| compound | space group | system | functional | remark | result |
|---|---|---|---|---|---|
| antifluorite Mg2Pb | - | under uniaxial strain of +3% in the [001] direction, other dimensions fixed | PET-OMat-S (machine-learned potential) | without LO-TO splitting | highest Γ-point phonon frequency 188 1/cm |
| intermetallic HfAuGa | P-6m2 | - | SCAN | - | average DOS within approximately ±0.4 eV of the Fermi level 0.429 states/eV per atom |
| tantalum vanadium sulfide (TaVS5) | Pm | at 2.5 GPa | DFT (LDA) | - | average volume per atom 18.6 Å^3/atom |
| nickel iodide (NiI2) | - | atomically thin sheet | PBEsol+U | not the ground state; without LO-TO splitting | highest Γ-point phonon frequency 188 1/cm |
| AlB2As2P | P3m1 | - | MACE-MPA-0 (machine-learned potential) | - | average volume per atom 15.8 Å^3/atom |
| CaZrO3 | P3m1 | -1% biaxial strain in the (0001) plane | GW (G0W0@PBE) | - | theoretical minimum direct band gap 5.375 eV |
| intermetallic WNb | Imma | - | DFT (PBEsol) | - | average DOS within approximately ±0.2 eV of the Fermi level 0.616 states/eV per atom; average vF 6.610 10⁵ m/s |
| AgCu3OS | R3m | - | DFT (PBE) | - | elastic constant C13 59.85 GPa; elastic constant C33 90.14 GPa; elastic constant C44 10.86 GPa; Poisson's ratio (Voigt–Reuss–Hill average) 0.424; longitudinal sound velocity vl (polycrystalline) 3.349 km s⁻¹; vt (polycrystal) 1.215 km s⁻¹ |